Calculated properties

Compound; Space group; System; lab value; Method; Remark; Result
SrB₅C₂N₂H₃; Cmc2₁; -; -; r²SCAN; -; "ρ_calc 2.67 g/cm³; energy relative to competing phases 54 meV/atom; atomisation energy per atom 5.60 eV atom⁻¹"
Zn4GaAlAs2Se4; Pmm2; -; -; G0W0 from r2SCAN (with r2SCAN's spin-orbit coupling added); -; "computed minimum direct band gap (G0W0+SOC) 2.32 eV; smallest vertical gap minus band gap by single-shot GW including spin-orbit effects 0.00 eV"
Ta₅Ag; C2/m; -; -; r²SCAN; -; total magnetic moment per atom 0.00 μB/atom
germania; Ia3̄d; -; "GeO2 (amorphous): Young's modulus 43 GPa; GeO2 (tetragonal, P42/mnm): shear modulus 150 GPa"; r²SCAN; -; "modulus of rigidity 27 GPa; tensile modulus 73 GPa"
LiNdSe₂; R3̄m; -; -; DD-RSH-CAM; 4f levels left out; computed VBM–CBM gap 2.35 eV
Fe₅As₄; I4/m; -; -; r²SCAN; -; "weighted surface energy of the Wulff shape 0.71 J/m²; fraction of the Wulff shape covered by the predominant {hkl} family 69 %; ECS flatness 1; crystal elongation from the Wulff construction 1.73; sphericity of the equilibrium crystal shape 0.84; formation energy of a 5 nm nanoparticle 0.003 eV atom⁻¹"
La₆PtBr₁₀; P1̄; -; -; HSE06; -; computed VBM–CBM gap 0.71 eV
ordered Mg₀.₅Zn₀.₅S; P4̄m2; (112) surface; -; r²SCAN; -; surface formation energy 0.60 J/m²
Mn₃Fe₉Si₄; Amm2; -; -; r²SCAN; -; ΔE_f -0.17 eV atom⁻¹
paraelectric lithium niobate; R3̄c; -; LiNbO3 (R3c): shear modulus 68 GPa, Young's modulus 170 GPa; r²SCAN; -; "modulus of rigidity 103 GPa; tensile modulus 253 GPa"
Zn3WO6; R3; -; -; r2SCAN+rVV10; -; "ρ_calc 7.45 g/cm³; energy relative to competing phases 50 meV/atom; atomisation energy per atom 4.98 eV atom⁻¹"
Cu₂MgHfO₄; Pnnm; -; -; r²SCAN; -; bulk elastic modulus 137 GPa
Ca₆Ag₂SnTe₃; C2/m; (010) surface; -; r2SCAN+rVV10; perhaps lowered by a distortion; surface formation energy 0.59 J/m²
Ti₅W₇O₂₀(PO₄)₈; P1̄; -; -; r2SCAN+U; -; bulk elastic modulus 56 GPa
Zn₃(BO₃)F₃; P6₃/m; -; -; r²SCAN; -; "hydrogenic donor binding energy 135.91 meV; hydrogenic donor radius 6.8 Å; effective static dielectric constant seen by a point charge 8.2"
Ba₄Ti₃O₁₀; Cmce; -; -; HSE06; -; total magnetic moment per atom 0.00 μB/atom